First-principles data

formula  space group  case  theory  remark  result
Na₄RuIrO₆  C2  +0.5% [100] uniaxial strain  HSE06@PBE  -  net spin moment 0.25 μB/atom
SrEuTi₂O₆  Fm3̄m  6 GPa  PET-OMat-S (machine-learned potential)  -  V/N 11.8 Å3/atom
Li2HCl  P4/mbm  -  r2SCAN  -  hole effective mass m_h* harmonically averaged over directions 0.740 m_e
InGa₅N₆  Cm  +3% (001) biaxial strain  PET-OMAD-S (machine-learned potential)  -  total energy per atom referenced to zero strain 19.19 meV atom⁻¹; avg. in-plane stress (+ = tension) 8.256 GPa
CrCS  Pmn21  +1.6% biaxial strain in the (001) plane  MACE-MPA-0 (machine-learned potential)  doubtful: it relaxed to a cell whose proportions differ from the given one's by over 8%  V/N 12.4 Å3/atom
Co₂Cu₃  R3̄m  +0.5% (0001) biaxial strain  PET-OMat-S (machine-learned potential)  -  V/N 11.5 Å3/atom
InGa4As2Sb3  R3m  +1% biaxial strain in the (0001) plane  PBEsol  -  strain perpendicular to the (0001) plane -0.497 %
AsSb₃Se₂Te₄  Pm  -  PET-OMat-S+D3(BJ) (machine-learned potential)  -  V/N 28.8 Å3/atom